Relaxed structures from a DFT study of these cases:
- an O vacancy with added H near the interface of amorphous SiO2 on amorphous InGaZnO4
- an O vacancy near the interface of amorphous SiO2 on amorphous InGaZnO4

They can include metastable forms and reference structures, such as a clean host or a free molecule. Learned potentials proposed many of the starting structures, and made any amorphous part.

A periodic cell (Ga20HIn20O149Si35Zn20, charge +3), relaxed in HSE06:
245
Lattice="11 0 0 0 11 0 0 0 26.3236" pbc="T T T"
Si 9.199 10.002 0.01
O 9.519 0.529 0.071
O 6.355 1.738 0.091
O 7.526 9.766 0.218
O 4.777 10.061 0.193
O 1.131 7.542 0.333
In 4.631 5.349 0.351
O 5.632 7.198 0.548
Zn 9.052 2.178 0.636
Zn 0.139 5.767 0.731
Ga 6.238 0.078 0.764
O 9.145 6.069 0.822
O 1.98 10.303 0.932
O 2.328 2.444 1.134
O 9.946 9.156 1.197
H 5.501 7.508 1.469
Ga 0.826 8.83 1.833
In 8.817 7.586 2.048
O 8.804 3.13 2.229
O 0.664 4.685 2.278
O 4.177 5.053 2.32
In 1.805 0.929 2.414
O 6.187 10.977 2.542
Zn 2.475 3.985 2.74
O 2.273 8.237 2.883
Ga 10.402 3.521 3.014
O 5.848 2.762 3.139
O 10.642 7.418 3.092
Zn 4.941 9.488 3.153
O 0.645 10.231 3.236
O 0.193 1.911 3.307
O 3.45 10.765 3.265
Zn 3.465 6.837 3.414
O 5.185 7.675 3.459
Zn 7.679 2.363 3.59
Ga 5.489 4.483 3.64
O 8.023 8.54 3.664
O 2.925 2.385 3.75
O 6.977 5.512 3.914
In 4.85 1.183 4.006
Zn 0.489 5.896 4.062
Ga 2.196 9.665 4.146
Zn 7.373 10.317 4.063
O 2.378 5.559 4.39
O 8.491 0.792 4.47
O 10.143 4.424 4.624
In 10.621 0.544 4.778
Zn 6.684 7.314 4.759
In 9.816 8.202 4.875
O 5.627 10.345 4.956
O 4.735 4.516 5.351
O 1.771 0.4 5.465
Ga 2.559 2.058 5.543
In 8.2 4.905 5.537
O 7.221 3.037 5.596
O 2.813 8.802 5.632
O 10.7 9.728 5.827
O 8.52 6.936 5.853
O 4.365 1.826 5.984
Ga 3.081 4.971 6.037
O 0.207 6.902 5.974
Zn 4.77 9.157 6.229
O 10.229 1.79 6.442
O 1.851 3.553 6.387
Zn 10.828 3.641 6.426
In 8.095 1.361 6.593
Ga 1.786 7.596 6.593
Ga 5.563 3.436 6.711
O 6.13 7.875 6.859
O 8.154 10.352 7.109
O 2.923 6.325 7.227
O 9.423 4.767 7.316
In 1.93 10.488 7.364
O 6.636 4.86 7.544
Ga 9.977 6.587 7.47
O 6.165 1.703 7.685
Zn 9.997 9.804 7.672
O 4.088 10.149 7.737
Ga 4.473 0.951 7.798
Ga 7.464 8.794 7.807
O 4.073 3.871 7.929
O 2.665 1.376 7.985
O 1.512 8.594 8.131
O 9.164 8.081 8.215
Zn 5.643 6.529 8.344
Ga 2.386 3.123 8.448
O 8.534 2.243 8.518
Zn 10.424 1.681 8.563
O 0.264 10.939 8.569
Ga 7.919 4.022 8.656
O 0.365 6.16 8.71
O 0.545 3.3 8.803
In 2.252 6.961 9.386
O 4.296 7.614 9.391
Ga 6.668 1.501 9.515
O 6.822 9.219 9.501
Ga 10.736 4.734 9.671
O 4.895 0.732 9.751
In 4.709 9.579 9.846
O 6.586 3.336 9.922
Zn 4.775 4.057 9.865
O 8.91 4.953 9.911
O 3.058 3.013 10.243
Zn 0.827 9.699 10.158
O 6.265 6.152 10.371
O 3.432 5.555 10.533
O 2.781 10.145 10.78
O 7.594 0.736 10.856
In 8.272 9.714 10.937
O 10.21 10.422 10.93
O 1.324 8.003 11.04
In 3.069 1.147 11.088
Ga 7.894 5.87 11.213
O 0.475 5.03 11.329
Ga 4.745 6.709 11.282
O 9.731 2.548 11.452
Zn 2.287 4.28 11.508
O 8.944 7.299 11.675
In 7.722 2.639 11.891
O 4.752 8.516 11.938
Ga 10.524 0.951 11.963
O 1.229 1.638 12.033
O 5.664 2.508 12.284
In 0.1 6.95 12.375
Zn 10.508 3.912 12.644
O 7.581 4.65 12.555
In 2.67 8.94 12.726
O 7.567 9.515 12.854
O 4.549 5.727 13.007
O 3.562 1.17 13.115
O 2.185 6.895 13.299
O 2.439 4.197 13.432
O 9.884 0.081 13.506
Si 5.101 1.553 13.501
Zn 8.497 7.916 13.546
Ga 5.748 9.205 13.467
O 5.904 0.147 13.602
O 10.384 8.424 13.72
O 1.34 10.166 13.709
O 10.326 5.551 13.754
Si 3.098 5.658 13.831
In 5.943 4.247 13.87
Zn 7.869 0.195 13.969
O 8.2 2.14 14.037
In 1.87 2.115 14.052
O 10.82 2.729 14.132
Si 10.831 9.908 14.179
O 6.587 7.712 14.288
O 4.064 9.233 14.412
O 5.169 2.544 14.737
Si 9.447 2.611 14.994
Si 9.759 5.52 15.271
O 3.374 5.729 15.41
O 8.618 6.696 15.366
O 6.344 5.305 15.499
Si 6.966 6.744 15.546
O 9.087 4.085 15.56
O 10.444 10.074 15.76
O 1.937 1.996 16.028
Si 4.032 9.685 15.99
O 9.736 1.622 16.232
O 5.402 10.517 16.205
O 7.922 10.847 16.25
O 10.912 5.793 16.356
O 2.758 10.55 16.416
Si 9.525 0.076 16.625
O 4.333 3.725 16.816
Si 3.566 5.115 16.896
O 6.593 7.458 16.931
O 4.122 8.414 16.96
Si 6.536 0.195 17.101
Si 2.421 0.973 17.143
O 6.269 1.775 17.269
O 2.102 4.882 17.551
Si 4.922 2.566 17.745
Si 5.192 7.495 17.737
Si 0.609 5.448 17.758
O 3.756 1.464 17.939
O 4.436 6.084 17.86
O 9.807 10.854 18.183
O 1.29 0.741 18.285
O 10.726 4.405 18.629
O 0.712 6.819 18.604
O 6.658 10.517 18.558
Si 10.93 0.573 19.113
O 5.328 3.315 19.122
O 5.672 8.106 19.158
O 10.297 1.986 19.579
O 2.732 8.206 19.609
Si 5.972 9.609 19.686
Si 1.481 7.23 19.937
Si 10.592 3.509 19.953
O 4.5 10.18 20.109
O 0.159 10.685 20.431
Si 4.984 3.977 20.518
O 5.079 5.596 20.628
Si 3.49 9.094 20.737
O 2.045 5.933 20.75
O 0.933 3.548 20.852
O 9.416 4.085 20.948
O 0.489 8.085 20.881
O 3.474 3.628 20.959
O 6.885 9.54 21.011
Si 2.149 4.435 21.352
Si 0.757 9.589 21.429
O 6.053 3.386 21.564
O 4.366 8.053 21.625
O 2.353 9.808 21.638
Si 5.129 6.664 21.82
O 6.406 0.793 22.178
O 6.694 6.843 22.169
Si 6.93 10.286 22.443
Si 9.198 3.864 22.52
Si 6.617 2.315 22.588
O 8.17 2.676 22.858
O 9.074 7.823 22.85
O 0.017 9.684 22.861
O 8.486 10.397 22.889
O 2.213 4.661 22.996
O 4.379 6.093 23.182
Si 7.925 6.76 23.161
O 10.586 3.592 23.278
O 8.548 5.224 23.274
Si 9.553 9.299 23.363
O 6.102 9.546 23.616
Si 2.86 5.939 23.702
O 1.825 7.201 23.803
O 5.801 2.541 23.965
O 7.393 6.899 24.716
Si 0.049 3.751 24.82
O 9.576 9.23 24.977
O 1.298 2.712 25.078
O 0.461 5.212 25.275
In 6.186 8.571 25.34
O 2.944 8.934 25.291
O 3.135 6.143 25.417
Si 2.096 7.564 25.374
O 3.099 0.775 25.463
Si 5.644 2.838 25.497
O 9.598 3.495 25.645
In 8.25 5.127 25.603
O 4.028 3.215 25.74
Si 2.616 2.273 25.893
O 6.297 4.308 25.92
Si 3.17 10.295 26.152

A periodic cell (Ga20HIn20O149Si35Zn20, charge +2, net moment 1 μB), relaxed in HSE06:
245
Lattice="11 0 0 0 11 0 0 0 26.3236" pbc="T T T"
Si 9.33 9.989 0.113
O 6.955 1.763 0.228
O 7.644 9.905 0.161
O 4.733 3.276 0.415
O 1.185 7.573 0.394
O 9.843 0.427 0.459
In 5.048 5.4 0.545
Zn 8.975 2.065 0.612
Ga 6.321 0.144 0.702
Zn 0.27 5.66 0.669
O 2.124 2.608 0.8
O 2.194 10.563 0.757
O 9.361 5.959 0.943
O 6.443 7.355 1.073
O 9.857 8.916 1.228
H 5.925 7.588 1.893
In 8.571 7.391 2.073
Ga 0.563 8.624 2.098
In 1.808 0.98 2.187
O 8.982 3.132 2.217
Zn 2.717 3.871 2.228
O 0.884 4.755 2.301
O 4.195 5.196 2.502
O 6.14 10.962 2.468
O 2.213 8.255 2.903
Ga 10.565 3.571 2.971
Zn 4.901 9.535 3.145
O 0.616 10.263 3.135
O 5.942 2.817 3.204
O 10.564 7.352 3.171
O 3.435 10.812 3.23
O 0.369 1.976 3.331
O 3.026 2.429 3.526
Zn 7.782 2.441 3.528
Zn 3.462 6.88 3.465
O 5.19 7.748 3.531
Ga 5.518 4.525 3.704
O 8.011 8.55 3.689
In 4.882 1.219 3.943
O 7.024 5.576 3.876
Zn 7.382 10.344 3.97
Zn 0.593 5.914 4.115
Ga 2.172 9.759 4.101
O 8.493 0.828 4.414
O 10.236 4.458 4.596
In 10.624 0.589 4.704
Zn 6.676 7.361 4.831
O 2.374 6.083 4.869
In 9.76 8.21 4.915
O 5.662 10.427 4.928
Ga 2.535 2.14 5.302
O 1.753 0.473 5.398
O 4.754 4.565 5.394
In 8.294 4.944 5.47
O 7.269 3.119 5.619
O 2.788 8.932 5.631
O 10.673 9.785 5.76
O 4.294 1.858 5.918
O 8.447 6.96 5.886
O 0.142 6.965 6.052
Ga 3.151 4.98 6.227
Zn 4.779 9.232 6.173
O 1.855 3.565 6.281
O 10.207 1.82 6.398
Zn 10.847 3.66 6.432
In 8.086 1.38 6.54
Ga 1.875 7.51 6.453
Ga 5.601 3.468 6.706
O 6.098 7.928 6.872
O 8.149 10.386 7.105
O 9.415 4.798 7.315
In 1.936 10.47 7.277
O 2.986 6.368 7.399
Ga 10.001 6.62 7.536
O 6.131 1.751 7.634
O 6.577 4.895 7.612
Zn 10.009 9.81 7.62
Ga 4.441 0.988 7.731
O 4.12 10.176 7.713
Ga 7.455 8.829 7.801
O 4.006 3.877 7.879
O 1.519 8.579 8.047
O 2.648 1.323 8.07
O 9.152 8.12 8.227
Ga 2.364 3.073 8.446
Zn 5.613 6.587 8.359
Zn 10.402 1.665 8.499
O 8.505 2.252 8.493
O 0.269 10.94 8.521
Ga 7.914 4.051 8.637
O 0.526 3.301 8.746
O 0.348 6.168 8.775
In 2.257 7.013 9.36
Ga 6.675 1.52 9.475
O 4.313 7.669 9.462
O 6.818 9.247 9.495
O 4.908 0.77 9.728
Ga 10.74 4.712 9.684
Zn 4.77 4.104 9.834
In 4.71 9.639 9.822
O 6.57 3.346 9.915
O 8.91 4.931 9.93
Zn 0.853 9.711 10.1
O 3.057 3.041 10.235
O 6.268 6.183 10.39
O 3.458 5.583 10.53
O 7.596 0.752 10.833
O 2.787 10.164 10.781
In 8.28 9.721 10.911
O 10.226 10.414 10.907
In 3.083 1.167 11.064
O 1.337 8.021 11.05
Ga 7.893 5.88 11.215
O 0.496 5.01 11.332
Ga 4.747 6.754 11.29
O 9.735 2.534 11.448
Zn 2.328 4.325 11.512
O 8.935 7.324 11.656
Ga 10.538 0.935 11.94
In 7.718 2.662 11.861
O 1.237 1.633 12.03
O 4.739 8.543 11.998
O 5.683 2.517 12.323
In 0.096 6.948 12.349
Zn 10.534 3.877 12.631
O 7.558 4.661 12.553
In 2.672 8.945 12.742
O 7.544 9.53 12.825
O 4.543 5.756 13.032
O 3.575 1.174 13.103
O 2.171 6.898 13.35
O 2.443 4.211 13.44
O 9.892 0.07 13.49
Si 5.099 1.574 13.536
Zn 8.484 7.936 13.532
Ga 5.734 9.229 13.511
O 5.904 0.168 13.666
O 10.214 5.539 13.652
O 10.375 8.413 13.709
O 1.339 10.154 13.741
Zn 7.878 0.211 13.888
In 5.933 4.272 13.879
Si 3.101 5.665 13.868
In 1.891 2.124 14.04
O 8.211 2.133 14.026
O 10.837 2.723 14.15
Si 10.822 9.894 14.181
O 6.622 7.777 14.362
O 4.061 9.237 14.48
O 5.118 2.588 14.76
Si 9.453 2.589 14.994
Si 9.74 5.5 15.198
O 3.415 5.68 15.448
O 8.629 6.686 15.397
O 9.086 4.069 15.55
O 6.338 5.338 15.509
Si 6.983 6.766 15.595
O 10.401 10.045 15.754
O 2.053 2.033 16.01
O 0.012 5.76 16.14
Si 4.04 9.698 16.055
O 9.723 1.583 16.224
O 5.392 10.558 16.26
O 7.908 10.802 16.39
O 2.751 10.549 16.482
Si 9.514 0.043 16.659
O 4.373 3.744 17
Si 3.585 5.128 16.967
O 6.624 7.449 17.005
O 4.172 8.447 17.049
Si 6.521 0.186 17.199
Si 2.458 1.01 17.154
O 6.3 1.778 17.343
O 2.089 4.962 17.581
Si 0.593 5.561 17.618
Si 5.229 7.507 17.823
Si 4.961 2.544 17.876
O 4.447 6.109 17.928
O 3.786 1.44 17.997
O 9.882 10.82 18.204
O 1.28 0.882 18.258
O 0.638 7.039 18.285
O 10.614 4.608 18.493
O 6.53 10.526 18.675
Si 10.914 0.727 19.073
O 10.125 2.12 19.308
O 5.39 3.159 19.321
O 5.705 8.079 19.269
O 2.672 8.19 19.592
Si 1.249 7.425 19.708
Si 10.386 3.635 19.754
Si 5.94 9.585 19.835
O 3.16 3.961 20.448
O 4.458 10.015 20.355
O 0.227 0.044 20.502
O 0.251 8.408 20.515
Si 4.753 3.873 20.594
O 1.493 6.08 20.559
O 0.688 3.59 20.695
O 9.178 4.186 20.713
O 5.236 5.407 20.823
Si 3.406 8.903 20.85
Si 1.844 4.608 21.075
O 6.881 9.642 21.145
Si 0.664 9.746 21.334
O 2.248 9.665 21.688
O 4.105 7.728 21.75
O 5.105 3.029 21.921
Si 5.054 6.455 22.025
Si 8.91 3.939 22.279
O 6.551 6.931 22.364
O 7.686 2.93 22.48
O 6.177 0.75 22.581
Si 6.85 10.29 22.635
O 1.986 4.766 22.687
Si 6.226 2.329 22.822
O 10.932 9.74 22.768
O 8.995 7.954 22.857
O 10.252 3.453 23.027
O 8.532 5.335 23.11
O 8.406 10.512 23.075
Si 7.893 6.843 23.201
O 4.426 5.655 23.335
Si 9.514 9.401 23.41
O 6.118 9.352 23.719
Si 2.974 5.162 23.864
O 5.867 2.654 24.358
Si 10.691 3.476 24.586
O 2.424 6.539 24.639
O 0.912 2.452 24.813
O 7.578 6.928 24.811
O 3.014 3.934 24.917
O 9.739 9.328 25.011
O 2.841 9.167 25.084
O 3.154 1.084 25.175
O 10.948 4.993 25.166
O 9.299 3.141 25.381
Si 2.381 2.515 25.52
In 8.653 5.176 25.546
Si 2.125 7.819 25.485
In 6.374 8.519 25.514
Si 6.069 2.983 25.911
Si 3.256 10.615 25.904
O 6.817 4.437 26.106
O 4.851 10.271 26.247

A periodic cell (Ga20HIn20O149Si35Zn20, charge +1), relaxed in HSE06:
245
Lattice="11 0 0 0 11 0 0 0 26.3236" pbc="T T T"
O 6.559 4.646 0.066
Si 9.384 10.137 0.098
O 4.657 10.488 0.134
O 9.97 0.575 0.305
O 7.705 10.138 0.286
O 6.843 1.897 0.39
O 4.54 3.191 0.424
Zn 8.924 2.083 0.599
Zn 0.318 5.767 0.643
O 1.46 7.41 0.599
O 1.991 2.495 0.73
In 5.028 6.227 0.696
Ga 6.214 0.214 0.769
O 1.991 10.364 0.848
O 6.688 7.542 0.926
O 9.434 6.009 1.143
O 10.016 9.048 1.131
In 8.645 7.634 1.987
Ga 0.9 8.755 1.953
In 1.816 0.997 2.211
O 8.997 3.192 2.163
Zn 2.766 3.951 2.189
O 0.938 4.748 2.251
O 4.272 5.366 2.522
O 6.029 10.827 2.519
Zn 4.595 9.436 2.783
Ga 10.594 3.604 2.926
O 2.654 8.478 2.851
O 5.947 2.85 3.144
O 10.857 7.527 3.117
O 0.688 10.271 3.175
O 0.366 2.005 3.332
O 3.448 10.963 3.318
O 3.045 2.534 3.466
Zn 7.802 2.497 3.502
Ga 5.531 4.552 3.693
Zn 3.601 6.976 3.71
O 8.115 8.605 3.696
O 6.987 5.647 3.919
Zn 7.342 10.339 3.941
In 4.979 1.233 4.008
Zn 0.663 5.95 4.004
O 5.088 8.169 4.213
Ga 2.202 9.883 4.191
O 8.518 0.853 4.304
O 10.267 4.529 4.533
In 10.611 0.628 4.709
In 9.898 8.226 4.845
O 2.375 6.112 4.884
Zn 6.781 7.409 4.891
Ga 2.53 2.216 5.221
O 6.007 10.853 5.259
O 1.739 0.56 5.411
O 4.736 4.599 5.383
In 8.325 4.973 5.432
O 7.267 3.159 5.558
O 2.655 9.013 5.712
O 8.552 6.988 5.847
O 10.623 9.845 5.781
O 4.253 1.935 5.905
Zn 4.951 9.288 5.978
O 0.171 7.005 6.089
O 10.119 1.879 6.346
O 1.839 3.592 6.258
Ga 3.136 5.002 6.251
In 7.958 1.32 6.425
Zn 10.845 3.685 6.374
Ga 1.86 7.558 6.535
Ga 5.594 3.522 6.691
O 6.192 7.96 6.939
O 9.423 4.811 7.294
In 1.98 10.498 7.281
O 8.183 10.488 7.345
O 2.977 6.399 7.418
Ga 10.006 6.636 7.528
Ga 4.497 0.972 7.644
O 6.118 1.846 7.607
O 6.587 4.909 7.619
O 4.207 10.157 7.595
Zn 10.039 9.841 7.651
O 3.983 3.926 7.873
Ga 7.505 8.861 7.858
O 2.731 1.299 8.123
O 1.555 8.624 8.173
O 9.196 8.136 8.258
Zn 10.366 1.678 8.394
O 8.474 2.241 8.449
Ga 2.389 3.047 8.45
Zn 5.692 6.623 8.377
O 0.312 0 8.489
Ga 7.934 4.042 8.608
O 0.554 3.28 8.734
O 0.36 6.171 8.785
Ga 6.754 1.515 9.425
In 2.296 6.973 9.396
O 4.353 7.642 9.485
O 6.842 9.174 9.562
O 4.997 0.731 9.68
Ga 10.778 4.691 9.67
In 4.741 9.625 9.726
Zn 4.808 4.099 9.813
O 6.602 3.335 9.921
O 8.945 4.882 9.925
Zn 0.924 9.651 10.03
O 3.113 3.019 10.237
O 6.318 6.16 10.407
O 3.504 5.56 10.557
O 7.657 0.745 10.818
O 2.855 10.132 10.751
In 8.336 9.717 10.883
O 10.299 10.354 10.865
In 3.162 1.13 11.026
O 1.407 7.988 11.091
Ga 7.943 5.839 11.215
O 0.551 4.964 11.322
Ga 4.799 6.733 11.304
O 9.795 2.495 11.443
Zn 2.385 4.282 11.528
O 9.008 7.254 11.667
In 7.772 2.654 11.827
Ga 10.613 0.889 11.879
O 1.308 1.587 12.013
O 4.771 8.489 12.045
In 0.152 6.891 12.347
O 5.755 2.486 12.351
Zn 10.607 3.815 12.629
O 7.614 4.629 12.566
In 2.724 8.899 12.741
O 7.595 9.485 12.795
O 3.643 1.134 13.085
O 4.602 5.707 13.053
O 9.958 0.028 13.433
O 2.227 6.849 13.38
Si 5.159 1.534 13.547
O 2.499 4.164 13.459
Zn 8.541 7.898 13.512
Ga 5.792 9.185 13.517
O 5.965 0.125 13.67
O 10.283 5.472 13.653
O 10.432 8.367 13.686
Zn 7.942 0.194 13.769
O 1.398 10.11 13.758
In 5.991 4.228 13.893
Si 3.162 5.618 13.887
In 1.954 2.057 14.029
O 8.276 2.091 14.023
O 10.906 2.662 14.159
Si 10.867 9.851 14.15
O 6.716 7.765 14.399
O 4.14 9.187 14.518
O 5.165 2.542 14.78
Si 9.52 2.524 14.997
Si 9.814 5.437 15.197
O 8.71 6.624 15.411
O 6.399 5.313 15.517
O 3.486 5.639 15.47
O 9.165 4.006 15.563
Si 7.069 6.729 15.615
O 10.384 9.98 15.706
O 2.115 1.969 16.007
O 0.097 5.708 16.126
Si 4.125 9.669 16.079
O 9.773 1.504 16.222
O 5.43 10.597 16.281
O 2.81 10.484 16.491
O 7.933 10.763 16.511
Si 9.544 10.967 16.664
Si 3.661 5.123 16.998
O 6.732 7.403 17.041
O 4.421 3.723 17.059
O 4.299 8.448 17.109
Si 2.525 0.949 17.15
Si 6.542 0.186 17.267
O 6.348 1.784 17.442
O 2.167 5.011 17.625
Si 0.637 5.509 17.619
Si 4.986 2.525 17.95
Si 5.344 7.482 17.866
O 3.832 1.399 18.014
O 4.549 6.091 17.951
O 9.993 10.669 18.179
O 1.366 0.786 18.262
O 0.536 6.957 18.344
O 10.703 4.461 18.423
O 6.464 10.523 18.742
Si 10.992 0.606 19.043
O 10.179 1.985 19.199
O 5.799 8.041 19.327
O 5.331 3.121 19.429
Si 10.426 3.486 19.668
O 2.578 8.027 19.66
Si 1.113 7.343 19.783
Si 5.88 9.567 19.889
O 4.351 9.883 20.334
O 9.139 3.968 20.524
O 3.132 4.129 20.477
O 0.281 10.998 20.508
O 0.157 8.388 20.56
O 0.685 3.457 20.68
Si 4.703 3.881 20.682
O 1.241 6.011 20.679
Si 3.333 8.768 20.887
O 5.34 5.353 20.956
Si 1.741 4.56 21.133
O 6.739 9.745 21.241
Si 0.64 9.704 21.378
O 2.209 9.556 21.741
O 4.025 7.608 21.799
O 4.905 3.007 22.031
Si 8.807 3.98 22.09
Si 4.999 6.377 22.154
O 7.506 3.097 22.404
O 8.559 5.509 22.538
O 6.397 6.998 22.637
O 1.865 4.636 22.748
O 8.837 8.13 22.737
Si 6.836 10.434 22.704
O 6.112 0.866 22.769
O 10.9 9.786 22.806
Si 6.124 2.457 22.919
O 10.061 3.497 22.986
O 8.425 10.706 22.957
Si 7.928 6.853 23.081
Si 9.432 9.514 23.345
O 4.318 5.496 23.38
Si 2.879 4.972 23.928
O 6.236 9.518 23.886
O 5.89 2.893 24.468
Si 10.415 3.512 24.559
O 7.861 6.794 24.72
O 0.568 2.398 24.791
O 2.901 3.589 24.845
O 2.375 6.228 24.844
O 9.462 9.385 24.965
O 2.732 0.807 25.132
O 10.742 4.959 25.23
O 8.983 3.203 25.326
O 2.991 8.903 25.297
Si 2.031 2.263 25.447
In 6.879 8.534 25.465
In 8.527 5.19 25.886
Si 2.723 7.412 25.892
H 3.905 3.413 26.032
Si 3.095 10.426 25.983
Si 6.014 3.142 26.051

A periodic cell (Ga20HIn20O149Si35Zn20, net moment 1 μB), relaxed in HSE06:
245
Lattice="11 0 0 0 11 0 0 0 26.3236" pbc="T T T"
O 7.635 10.038 0.069
Si 9.314 10.063 0.103
O 9.84 0.506 0.427
O 6.801 1.874 0.385
O 1.082 7.614 0.424
O 4.659 3.584 0.548
H 3.574 7.567 0.498
Zn 8.892 2.099 0.591
Zn 0.305 5.754 0.648
Ga 6.268 0.167 0.668
O 2.114 2.532 0.717
In 5.277 5.805 0.69
O 2.199 10.528 0.781
O 9.39 5.989 1.028
O 6.497 7.568 1.12
O 9.794 9.016 1.26
Zn 3.058 3.802 1.939
In 8.479 7.492 2.006
Ga 0.6 8.617 2.023
In 1.865 0.972 2.176
O 9.057 3.149 2.201
O 0.995 4.751 2.224
O 6.144 10.847 2.445
O 4.303 5.343 2.577
Ga 10.676 3.589 2.892
O 2.29 8.226 2.891
Zn 4.931 9.383 2.89
O 10.624 7.385 3.147
O 0.664 10.247 3.114
O 5.981 2.821 3.221
O 0.457 2.001 3.343
O 3.531 10.736 3.264
O 3.128 2.409 3.404
Zn 7.833 2.456 3.477
Zn 3.527 6.896 3.59
Ga 5.559 4.53 3.734
O 8.021 8.533 3.758
O 7.034 5.622 3.909
Zn 0.702 5.925 3.942
In 4.959 1.166 3.956
Zn 7.409 10.333 3.957
Ga 2.21 9.711 4.057
O 5.013 8.034 4.22
O 8.541 0.844 4.348
O 10.319 4.487 4.533
In 10.658 0.6 4.67
O 2.358 6.108 4.929
Zn 6.742 7.354 4.936
In 9.821 8.187 4.881
Ga 2.546 2.183 5.167
O 5.923 10.715 5.15
O 1.76 0.536 5.367
O 4.766 4.596 5.414
In 8.397 4.939 5.392
O 7.3 3.168 5.615
O 2.646 8.995 5.685
O 10.6 9.823 5.754
O 4.271 1.906 5.881
O 8.531 6.93 5.929
Zn 4.867 9.222 5.955
O 0.148 7.011 6.108
O 1.877 3.554 6.235
O 10.178 1.854 6.346
Ga 3.151 4.982 6.251
Zn 10.886 3.669 6.352
In 8.041 1.351 6.452
Ga 1.868 7.513 6.49
Ga 5.625 3.504 6.701
O 6.167 7.942 6.938
In 1.968 10.478 7.22
O 9.444 4.775 7.309
O 8.167 10.475 7.306
O 2.977 6.371 7.43
Ga 9.982 6.629 7.531
Ga 4.492 0.954 7.593
O 6.133 1.802 7.599
Zn 10.027 9.832 7.625
O 4.205 10.14 7.586
O 6.571 4.896 7.669
Ga 7.486 8.857 7.841
O 4 3.892 7.876
O 2.731 1.268 8.117
O 1.573 8.617 8.157
O 9.179 8.142 8.272
Zn 10.404 1.675 8.393
Ga 2.406 3.02 8.436
Zn 5.683 6.606 8.377
O 8.502 2.232 8.458
O 0.312 10.977 8.47
Ga 7.956 4.035 8.6
O 0.577 3.278 8.735
O 0.344 6.183 8.796
Ga 6.738 1.495 9.418
In 2.29 6.975 9.382
O 4.353 7.636 9.49
O 6.831 9.182 9.547
O 4.985 0.724 9.685
Ga 10.783 4.689 9.66
In 4.725 9.625 9.696
Zn 4.816 4.091 9.799
O 6.611 3.314 9.92
O 8.948 4.873 9.935
Zn 0.923 9.646 9.993
O 3.114 3.014 10.234
O 6.319 6.161 10.422
O 3.506 5.557 10.552
O 7.654 0.736 10.809
O 2.85 10.124 10.754
In 8.333 9.709 10.865
O 10.3 10.345 10.866
In 3.167 1.123 11.011
O 1.398 7.991 11.086
Ga 7.947 5.84 11.216
O 0.545 4.966 11.321
Ga 4.793 6.736 11.301
O 9.793 2.487 11.443
Zn 2.381 4.284 11.512
O 9.007 7.261 11.672
In 7.768 2.655 11.802
Ga 10.609 0.88 11.876
O 1.305 1.573 12.004
O 4.763 8.486 12.052
O 5.755 2.497 12.348
In 0.148 6.904 12.348
Zn 10.588 3.832 12.616
O 7.626 4.627 12.566
In 2.715 8.911 12.725
O 7.588 9.492 12.782
O 3.643 1.143 13.074
O 4.597 5.71 13.057
O 9.957 0.032 13.444
O 2.492 4.171 13.446
O 2.222 6.857 13.376
Si 5.156 1.544 13.541
Zn 8.534 7.915 13.513
Ga 5.78 9.198 13.51
O 5.964 0.135 13.665
O 10.284 5.491 13.659
O 10.424 8.376 13.714
Zn 7.941 0.197 13.764
O 1.395 10.112 13.769
In 5.994 4.231 13.883
Si 3.152 5.623 13.883
In 1.946 2.07 14.004
O 8.269 2.098 14.008
O 10.898 2.685 14.145
Si 10.866 9.862 14.172
O 6.706 7.787 14.402
O 4.125 9.226 14.509
O 5.163 2.55 14.775
Si 9.508 2.548 14.976
Si 9.8 5.454 15.199
O 8.695 6.641 15.412
O 9.137 4.024 15.542
O 6.386 5.327 15.504
O 3.456 5.644 15.47
Si 7.052 6.743 15.612
O 10.4 10.019 15.735
O 2.134 2.004 15.977
O 0.069 5.703 16.149
Si 4.109 9.703 16.072
O 9.774 1.551 16.215
O 5.422 10.621 16.28
O 2.795 10.518 16.501
O 7.935 10.802 16.472
Si 9.543 0.02 16.668
Si 3.635 5.133 17.001
O 6.708 7.407 17.04
Si 2.511 0.994 17.139
O 4.424 3.749 17.06
O 4.283 8.469 17.082
Si 6.548 0.212 17.249
O 6.34 1.806 17.429
O 2.141 4.984 17.626
Si 0.63 5.552 17.641
Si 4.981 2.545 17.95
O 4.505 6.124 17.947
Si 5.316 7.508 17.86
O 3.819 1.427 18.008
O 1.323 0.89 18.227
O 9.952 10.795 18.204
O 0.628 7.045 18.273
O 10.655 4.599 18.518
O 6.518 10.541 18.718
Si 10.973 0.725 19.06
O 10.185 2.114 19.28
O 5.785 8.084 19.308
O 5.332 3.126 19.426
O 2.657 8.162 19.598
Si 1.212 7.441 19.71
Si 10.402 3.621 19.774
Si 5.937 9.604 19.885
O 4.427 9.982 20.349
O 0.304 0.074 20.493
O 3.13 4.044 20.543
O 0.223 8.454 20.486
O 1.399 6.098 20.569
Si 4.714 3.864 20.703
O 9.128 4.103 20.669
O 0.671 3.612 20.761
O 5.289 5.367 20.912
Si 3.392 8.863 20.866
Si 1.795 4.667 21.166
O 6.835 9.754 21.209
Si 0.666 9.762 21.343
O 4.099 7.688 21.744
O 2.242 9.63 21.702
O 4.996 2.994 22.029
Si 5.048 6.433 22.099
Si 8.848 3.952 22.252
O 6.524 6.962 22.442
O 7.571 3.022 22.516
O 10.905 9.808 22.748
Si 6.838 10.348 22.73
O 6.145 0.804 22.798
O 1.916 4.902 22.758
O 8.97 8.034 22.819
Si 6.15 2.395 22.973
O 10.171 3.417 23
O 8.576 5.401 22.968
O 8.407 10.585 23.099
Si 7.927 6.872 23.188
O 4.383 5.639 23.376
Si 9.506 9.455 23.422
O 6.152 9.345 23.771
Si 2.938 5.158 23.971
O 5.816 2.807 24.499
Si 10.582 3.442 24.569
O 0.774 2.385 24.787
O 2.972 3.765 24.803
O 7.699 6.916 24.804
O 2.47 6.404 24.919
O 9.734 9.375 25.015
O 3.035 0.991 25.082
O 2.778 9.127 25.082
O 10.872 4.938 25.178
O 9.166 3.136 25.328
Si 2.27 2.413 25.425
In 8.682 5.213 25.631
In 6.403 8.483 25.559
Si 2.445 7.729 25.86
Si 3.194 10.54 25.855
Si 5.979 3.151 26.07
O 4.801 10.319 26.243
O 6.857 4.516 26.274
